Calculated properties

BaInCrF6 (P3m1) by PBEsol -> maximum site-projected spin moment 2.486 Bohr magnetons